* As2Se3 glass, reaction As-Se + H2 → As-H + H-Se of one molecule with one As-Se bond, site selected as typical, As–Se distance 2.45 Å, first shell of 3 Se for the attacked As and 2 As for the leaving Se, As–Se–As = 85°: transition-state theory on r2SCAN+rVV10 (remark: not checked against measurements; a learned potential made the glass; no tunnelling or back reaction) log10 of the pre-exponential factor in s⁻¹ at 25 °C, including the zero-point contribution 13.5, log₁₀ of the elementary-step rate constant in s⁻¹ once the molecule has reached the bond, at 400 °C 5.2, log₁₀ of the pseudo-first-order rate constant per bond in s⁻¹, in equilibrium with gas at 1 bar and 400 °C -5.0, log10 of the pre-exponential factor in s⁻¹ at 400 °C, including the zero-point contribution 12.9, log₁₀ of the elementary-step rate constant in s⁻¹ once the molecule has reached the bond, at 900 °C 8.2, log₁₀ of the pseudo-first-order rate constant per bond in s⁻¹, in equilibrium with gas at 1 bar and 900 °C 0.0
* gaseous PMe2(NEtMe), name: (ethylmethylamino)dimethylphosphine: ωB97M-V without VV10//ωB97X-D3(BJ) (remark: not checked against measurements) α_iso (static, electronic) 14.9 Å^3
* polar orthorhombic (Pca21) ZrO2 with La on 6.25% of the cation sites and Cl on 3.12% of the anion sites, cell relaxed to zero stress, single Zr30La2O62Cl2 SQS, all units switched together via the tetragonal structure: r2SCAN+rVV10 (remark: not checked against measurements) energy barrier for polarization reversal 73.8 meV per formula unit, ΔE between final and initial polarization states, E_final − E_initial, with dopants kept on their original sites 30.3 meV per formula unit, switched charge density along c divided by two (P_s) 51.0 μC/cm²
* gas-phase CH3CH2I activation by Ir(CH2CHCH2)(CO)2 through oxidative addition to yield Ir(CH2CHCH2)(C2H5)I(CO)2: ωB97X-D3(BJ) (remark: the path may end in a higher isomer of the product) molar reaction entropy Δ_rS at T = 298 K and p = 1 bar -189.3 J/(mol K), reaction zero-point energy change ΔE_ZPE 8.8 kJ/mol
* gaseous W(O)Et4, name: tetraethyloxotungsten: ωB97M-V//ωB97X-D3(BJ) (remark: not checked against measurements) IP_vert 8.58 eV, adiabatic IE with rearrangement upon ionization 6.88 eV, VEA 0.76 eV, adiabatic electron affinity 1.93 eV, vertical electron detachment energy of the anion 2.15 eV
* amorphous InGaZnO4 with a surface OH density of 6.9 nm⁻², band of the Ga-O stretch of O bonded to Ga and Si (mixed with the Si-O stretch of O bonded to Ga and Si; one mode per cell) at the reacting site before the step O-SiH3* + H2O → O-SiH2(OH)* + H2 (earlier: SiH3(NiPr2) binds at O-H and loses NiPr2 as HNiPr2), lateral cell size 1.2 nm²: r2SCAN+rVV10 (remark: one small patch, and a learned potential made the glass) bond length averaged over the stretching bonds 1.794 Å, longitudinal interatomic force constant (Cartesian IFC) of the bond 17.7 eV/Å², contribution of the assigned motion to the band 72 %
* reaction Ru(PhEt)* → Ru* + PhEt* on Ru(10-11), PhEt: ethylbenzene: rev-vdW-DF2 (remark: DFT didn't follow the whole path) TS Ru···C distance (bond cleavage) 2.13 Å, magnitude of the imaginary vibrational wavenumber at the saddle point, slab kept rigid 32 cm-1, q_ads(TS), net Bader charge -0.08 e, zero-point energy correction to the forward activation energy -0.09 eV
* amorphous In-Zn oxide (In:Zn = 5:1), 11 O atoms (those within 4 Å of the defect) at interstitial H (charge -1; as H on metal; nearest metals In at 1.8 Å, In at 2.3 Å, In at 2.5 Å, In at 3.1 Å and In at 3.1 Å): r2SCAN meta-GGA (remark: not checked against measurements; a learned potential made the glass; usually not the lowest form at this charge; includes a lasting rearrangement of the glass; without the cell's charged background, about 0.2 eV higher per unit of positive charge) average initial-state O 1s core-level binding energy shift relative to the same atoms in the defect-free structure -0.10 eV